DFT results

compound	symmetry	case	theory	remark	result
RuRh2NiAl4	P4mm	(110) surface, 4.2 Å film	HSE06	-	calculated energy band gap 0.00 eV
Ti₃Ni₄As₄	I-42m	neutral Heᵢ defect, 33-atom cell	r2SCAN	-	largest displacement magnitude among host-lattice atoms 0.041 angstrom
TiMoCu	P4/nmm	-	LDA	doubtful: it includes the strain energy of another functional's geometry	E_f -0.17 eV atom⁻¹
YbMnSb2	P4/nmm	neutral Sb vacancy (8-fold site), 32-atom cell, from the pure elements	PBEsol	doubtful	defect formation enthalpy ΔHf 1.28 eV
PdAsS	P2₁3	Te_S defect, 1 in 8	r2SCAN+SOC	-	electronic density of states near the Fermi level (within about 0.4 eV) 0.408 states/eV per atom
Ru₂Co₃NiAl₆	Pmmm	neutral Ni_Al defect (next to 6 Al, 4 Co, 2 Ni and 2 Ru), 24-atom cell, from the pure elements	BEEF-vdW	doubtful: it includes the strain energy of another functional's geometry	defect formation enthalpy ΔHf 1.67 eV
rock-salt ZrN	Fm-3m	(110) surface, 9.7 Å film	HSE06	-	electronic density of states near the Fermi level (within about 0.2 eV) 0.312 states/eV per atom
La₄Pt	I4/m	neutral V_La defect, 25-atom cell	r2SCAN+SOC	-	electronic density of states near the Fermi level (within about 0.4 eV) 1.236 states/eV per atom
Cd3HgS2Te2	P3m1	(11-20) surface, 10.9 Å film	HSE06	-	mean nearest-neighbour distance 2.586 angstrom; slab thickness d between the centres of the outermost atoms 9.677 angstrom; minimum atomic pair distance r_min 2.447 angstrom
FeGaAl	I4mm	(1 0 0) slab, 12.1 Å film	LDA	-	total magnetic moment per atom 0.14 μB/atom
BaAgGaGe₂	I-4m2	-	TM	doubtful: it includes the strain energy of another functional's geometry	E_f -0.40 eV atom⁻¹
ScHf₂Si₂	P4/mbm	As_Si defect, 1 in 12	r2SCAN+SOC	-	electronic density of states near the Fermi level (within about 0.4 eV) 0.706 states/eV per atom
Ti₂WNi	P4/mmm	(1 1 0) slab, 4.4 Å film	LDA	doubtful: it includes the strain energy of another functional's geometry	surface energy σ 2.62 J m-2
Ti₃CoRu₂Si₃	Amm2	-	PBEsol	-	E_f -0.87 eV atom⁻¹
FrAgS	Cmcm	(1 0 0) slab, 10.7 Å film	HSE06	-	calculated minimum direct band gap 2.622 eV
MgY₂Te₄	I4₁/amd	Se_Te defect, 1 in 16	vdW-DF-C09	doubtful: it includes the strain energy of another functional's geometry	substitutional energy -0.85 eV
V₆RhGa	Pm-3	Ag_Rh defect, 1 in 4	TM	doubtful: it includes the strain energy of another functional's geometry	substitutional energy 2.56 eV
Ba5V5O14	P-3m1	Nb substituting for V (site 2 of 3), 1 in 5	AM05	-	electronic density of states near the Fermi level (within about 0.4 eV) 0.384 states/eV per atom; spin polarization near the Fermi level 51.54 %; M_tot per cell 4.986 μ_B; maximum local spin moment 1.628 μ_B
K₂SrCd₂O₄	C2/m	neutral Oᵢ defect, 27-atom cell	HSE06	-	calculated widest gap in the density of states around EF 2.480 eV; calculated energy separation between the highest filled and lowest empty states 2.480 eV
MnIr₄	I4/m	-	TASK	not the ground state	calculated energy band gap 0.00 eV
Fe₆Co	R-3	(11-20) slab, 5.2 Å film	LDA	-	work function Φ 4.36 eV
LaZrSi	P4/nmm	-	HSE06	-	calculated energy band gap 0.00 eV
CoCrP₂	P2₁/m	-	PBEsol	-	V/N 11.4 Å3/atom
CaNiRuGe₂	I-4m2	(1 0 0) slab, 4.0 Å film	vdW-DF3-opt2	doubtful: it includes the strain energy of another functional's geometry	surface energy σ 1.54 J m-2